First-principles data

formula & space group & case & expt. & functional & remark & result \\
\hline
Ca$_3$N$_6$YZr$_2$ & - & (010)-oriented film, about 10 Å thick ({11-20} on the underlying hexagonal axes) & - & GAM & - & N(E) within ~0.2 eV of E$_F$ 0.642 states/eV per atom \\
Sc3Zn2Ga & P4/mmm & neutral Sc vacancy (next to 4 Ga and 4 Zn), 24-atom cell & - & hybrid DFT (HSE06) & - & N(E) within ~0.4 eV of E$_F$ 0.546 states/eV per atom \\
BaP$_2$Pd$_4$Sn & P4/mmm, no. 123 & neutral vacancy on the P sublattice, 32-atom cell, from the pure elements & - & DFT (PBEsol) & - & defect formation enthalpy ΔH$_f$ 1.58 eV \\
AgAlAu & Fmm2, no. 42 & - & - & GAM & doubtful: it relaxed to a cell whose proportions differ from the given one's by over 8% & average volume per atom 17.2 Å³ per atom \\
Pd$_2$PtSn$_3$Y$_3$ & P31m, no. 157 & neutral antisite Pt on the Pd sublattice, 27-atom cell & - & r2SCAN+SOC & - & N(E) within ~0.4 eV of E$_F$ 0.341 states/eV per atom \\
At$_2$FLa & R3m, no. 160 & two-dimensional structure, 1 layer & - & rVV10 & - & formation energy from the elements -2.39 eV per atom \\
H$_6$Li$_2$Pt & Fm-3m, no. 225 & Ga substitutional on Pt, 1 in 8 & - & r2SCAN+D3(BJ) & - & total magnetic moment per cell 1 Bohr magnetons; highest spin magnetic moment among all atomic sites 0.115 Bohr magnetons \\
Hf$_3$InZr$_3$ & P6$_3$/m, no. 176 & neutral B interstitial, 28-atom cell, from the pure elements & - & hybrid DFT (HSE06) & doubtful: it includes the strain energy of another functional's geometry & defect formation enthalpy ΔH$_f$ -0.97 eV \\
Cl$_4$Cs$_2$I$_2$Pd & I4/mmm, no. 139 & (100) surface plane, 12.1 Å film & - & hybrid DFT (HSE06) & - & ionization potential (IP) 7.12 eV \\
CN$_2$Nb$_2$Ti & I4/mmm, no. 139 & (110) surface plane, 4.3 Å film & - & PBEsol+DMFT & - & largest screened d-shell local moment in the paramagnetic phase 0.118 Bohr magnetons; largest instantaneous d-shell moment m$_{inst}$ 1.617 Bohr magnetons; m*/m$_{band}$ 1.131 \\
AlIn$_6$Mg$_5$ & Immm, no. 71 & (001) surface plane, 20.4 Å film & - & BEEF-vdW & - & electron work function 4.05 eV \\
LuO$_4$Ta & P2/c, no. 13 & Ir substitutional on Lu, 1 in 4 & - & DFT (r2SCAN) & - & calculated width of the largest electronic gap close to E$_F$ 2.206 eV; calculated energy separation between the highest filled and lowest empty states 2.206 eV \\
Na2InRhO4 & P2/m & Mg substituting for Na (site 1 of 2), 1 in 8 & - & hybrid DFT (HSE06) & doubtful: it includes the strain energy of another functional's geometry & substitutional energy -0.51 eV \\
B$_2$NbV & Pm, no. 6 & - & - & revTPSS & doubtful: it includes the strain energy of another functional's geometry & alloy formation enthalpy from the Cmcm parent compounds NbB and VB 54.42 meV per atom \\
Zr2Al2Si2C5 & R-3m & - & - & LAK & - & N(E) within ~0.4 eV of E$_F$ 0.122 states/eV per atom \\
orthorhombic CaH$_2$ & - & - & formation enthalpy -186.2 kJ/mol (298 K) & DFT (r2SCAN) & - & formation energy from the elements -0.67 eV per atom \\
BaCuScTe$_3$ & P2$_1$/m, no. 11 & - & - & SevenNet-l3i5+D3(BJ) (machine-learned potential) & - & G$_H$ 15.49 GPa; Young's modulus E in the Hill approximation 40.20 GPa; ν$_{VRH}$ 0.298; longitudinal acoustic velocity (polycrystalline average) 3.022 km/s; aggregate shear-wave velocity V$_S$ 1.621 km/s; Debye temperature derived from elastic moduli 174.4 K \\
L12 Al$_3$Ti & - & - & Al3Ti (phase not stated): band gap 0 eV (metallic, no gap) & MS-PBEl & - & calculated band gap 0.00 eV \\
CaGe$_2$MnPd & I-4m2, no. 119 & (100) surface plane, 6.2 Å film & - & MS0 & doubtful: it includes the strain energy of another functional's geometry & surface energy σ 1.23 J m-2 \\
HfSnS2SeTe & P1 & - & - & rev-vdW-DF2 & - & N(E) within ~0.4 eV of E$_F$ 0.272 states/eV per atom; alloy formation enthalpy from the Pm parent compounds Hf$_2$S$_2$SeTe and Sn$_2$S$_2$SeTe 20.30 meV per atom \\
CaRhSi & P4/nmm, no. 129 & - & - & DFT (PBEsol) & - & a 4.075 Å; unit-cell edge length c 6.910 Å; density ρ 4.950 g cm⁻³; average nearest-neighbor distance 2.623 Å; shortest interatomic distance d$_{min}$ 2.405 Å \\
Ru$_2$SiW & P4/mmm, no. 123 & (110) surface plane, 8.1 Å film & - & DFT (PBEsol) & - & electron work function 4.76 eV \\
AuC$_2$SiV$_4$ & P-6m2, no. 187 & - & - & DFT (r2SCAN) & - & calculated band gap 0.00 eV \\
hexagonal BRh & - & (10-10) surface plane, 8.7 Å film & - & DFT-LDA & - & N(E) within ~0.2 eV of E$_F$ 0.244 states/eV per atom \\